Computed values

Formula  Space group  System  Method  Remark  Result
the midpoint of the slip by 1/2[1-11] on (110) in a random bcc W0.75V0.25 alloy  -  without segregation  PBEsol on r2SCAN geometries  not checked against measurements  γ-surface energy 1806 mJ/m²
midpoint of 1/3[11̄00] slip on (0001) in random hcp Ru₀.₆₆₇W₀.₃₃₃  -  segregation not included  DFT-r2SCAN  not checked against measurements  γ-surface energy 581 mJ/m²
GSFE-curve midpoint (u/b = 0.5, b = 1/6[112̄]) on (111) in random fcc Cu₀.₇₅Au₀.₂₅  -  segregation not included  PBEsol on r2SCAN geometries  not checked against measurements  γ-surface energy 146 mJ/m²
GSFE-curve midpoint (u/b = 0.5, b = 1/6[112̄]) on (111) in random fcc Ag₀.₈₃₃Al₀.₁₆₇  -  segregation not included  PBEsol on r2SCAN geometries  not checked against measurements  γ-surface energy 99.3 mJ/m²
midpoint of 1/3[11̄00] slip on (0001) in random hcp Ru₀.₆₆₇Rh₀.₃₃₃  -  segregation not included  DFT-r2SCAN  not checked against measurements  γ-surface energy 780 mJ/m²
the midpoint of the slip by 1/3[1-100] on (0001) in a random hcp Ti0.833Al0.167 alloy  -  without segregation  PBEsol on r2SCAN geometries  not checked against measurements  γ-surface energy 291 mJ/m²
(110) generalized stacking fault at u = 0.5b (b = 1/2[11̄1]) in a bcc Mo₀.₇₅Nb₀.₂₅ random solid solution  -  segregation not included  DFT-r2SCAN  not checked against measurements  γ-surface energy 1570 mJ/m²
Au  Fm-3m  midpoint of the slip by 1/6[11-2] on (111), in a short supercell  PBEsol on r2SCAN geometries  not checked against measurements  γ_GSF 90.1 mJ/m²
the midpoint of the slip by 1/3[1-100] on (0001) in a random hcp Ru0.833Pt0.167 alloy  -  without segregation  DFT-r2SCAN  not checked against measurements  γ-surface energy 774 mJ/m²
(110) generalized stacking fault at u = 0.5b (b = 1/2[11̄1]) in a bcc W₀.₇₅Ta₀.₂₅ random solid solution  -  segregation not included  RPBE on r2SCAN geometries  not checked against measurements  γ-surface energy 1651 mJ/m²
GSFE-curve midpoint (u/b = 0.5, b = 1/6[112̄]) on (111) in random fcc Cu₀.₉₁₇In₀.₀₈₃  -  segregation not included  RPBE on r2SCAN geometries  not checked against measurements  γ-surface energy 106 mJ/m²
the midpoint of the slip by 1/3[1-100] on (0001) in a random hcp Ru0.833Ta0.167 alloy  -  without segregation  PBEsol on r2SCAN geometries  not checked against measurements  γ-surface energy 675 mJ/m²
GSFE-curve midpoint (u/b = 0.5, b = 1/6[112̄]) on (111) in random fcc Al₀.₉₁₇Ge₀.₀₈₃  -  segregation not included  PBEsol on r2SCAN geometries  not checked against measurements  γ-surface energy 128 mJ/m²
the midpoint of the slip by 1/6[11-2] on (111) in a random fcc Cu0.917Al0.083 alloy  -  without segregation  DFT-r2SCAN  not checked against measurements  γ-surface energy 160 mJ/m²
the midpoint of the slip by 1/6[11-2] on (111) in a random fcc Cu0.833Al0.167 alloy  -  without segregation  DFT-r2SCAN  not checked against measurements  γ-surface energy 146 mJ/m²
GSFE-curve midpoint (u/b = 0.5, b = 1/6[112̄]) on (111) in random fcc Ag₀.₈₃₃Zn₀.₁₆₇  -  segregation not included  DFT-r2SCAN  not checked against measurements  γ-surface energy 88.8 mJ/m²
GSFE-curve midpoint (u/b = 0.5, b = 1/6[112̄]) on (111) in random fcc Cu₀.₇₅Pd₀.₂₅  -  segregation not included  DFT-r2SCAN  not checked against measurements  γ-surface energy 167 mJ/m²
midpoint of 1/3[11̄00] slip on (0001) in random hcp Ru₀.₈₃₃W₀.₁₆₇  -  segregation not included  PBEsol on r2SCAN geometries  not checked against measurements  γ-surface energy 848 mJ/m²
(110) generalized stacking fault at u = 0.5b (b = 1/2[11̄1]) in a bcc W₀.₉₁₇Si₀.₀₈₃ random solid solution  -  segregation not included  RPBE on r2SCAN geometries  not checked against measurements  γ-surface energy 1402 mJ/m²
GSFE-curve midpoint (u/b = 0.5, b = 1/6[112̄]) on (111) in random fcc Ir₀.₅Pt₀.₅  -  segregation not included  DFT-r2SCAN  not checked against measurements  γ-surface energy 419 mJ/m²
the midpoint of the slip by 1/6[11-2] on (111) in a random fcc Cu0.917Mg0.083 alloy  -  without segregation  PBEsol on r2SCAN geometries  not checked against measurements  γ-surface energy 155 mJ/m²
the midpoint of the slip by 1/6[11-2] on (111) in a random fcc Al0.833Ag0.167 alloy  -  without segregation  PBEsol on r2SCAN geometries  not checked against measurements  γ-surface energy 167 mJ/m²
GSFE-curve midpoint (u/b = 0.5, b = 1/6[112̄]) on (111) in random fcc Cu₀.₆₆₇Zn₀.₃₃₃  -  segregation not included  DFT-r2SCAN  not checked against measurements  γ-surface energy 131 mJ/m²
(110) generalized stacking fault at u = 0.5b (b = 1/2[11̄1]) in a bcc W₀.₇₅Mo₀.₂₅ random solid solution  -  segregation not included  PBEsol on r2SCAN geometries  not checked against measurements  γ-surface energy 1750 mJ/m²
GSFE-curve midpoint (u/b = 0.5, b = 1/6[112̄]) on (111) in random fcc Ag₀.₇₅Cu₀.₂₅  -  segregation not included  RPBE on r2SCAN geometries  not checked against measurements  γ-surface energy 79.1 mJ/m²
GSFE-curve midpoint (u/b = 0.5, b = 1/6[112̄]) on (111) in random fcc Ag₀.₈₃₃Mg₀.₁₆₇  -  segregation not included  DFT-r2SCAN  not checked against measurements  γ-surface energy 93.7 mJ/m²
GSFE-curve midpoint (u/b = 0.5, b = 1/6[112̄]) on (111) in random fcc Ir₀.₆₆₇Ru₀.₃₃₃  -  segregation not included  RPBE on r2SCAN geometries  not checked against measurements  γ-surface energy 657 mJ/m²
the midpoint of the slip by 1/6[11-2] on (111) in a random fcc Ag0.917Zn0.083 alloy  -  without segregation  RPBE on r2SCAN geometries  not checked against measurements  γ-surface energy 77.0 mJ/m²
GSFE-curve midpoint (u/b = 0.5, b = 1/6[112̄]) on (111) in random fcc Cu₀.₉₁₇Zn₀.₀₈₃  -  segregation not included  DFT-r2SCAN  not checked against measurements  γ-surface energy 172 mJ/m²
GSFE-curve midpoint (u/b = 0.5, b = 1/6[112̄]) on (111) in random fcc Ir₀.₂₅Rh₀.₇₅  -  segregation not included  RPBE on r2SCAN geometries  not checked against measurements  γ-surface energy 484 mJ/m²
the midpoint of the slip by 1/6[11-2] on (111) in a random fcc Au0.5Pd0.5 alloy  -  without segregation  RPBE on r2SCAN geometries  not checked against measurements  γ-surface energy 142 mJ/m²
(110) generalized stacking fault at u = 0.5b (b = 1/2[11̄1]) in a bcc Mo₀.₅Nb₀.₅ random solid solution  -  segregation not included  PBEsol on r2SCAN geometries  not checked against measurements  γ-surface energy 1313 mJ/m²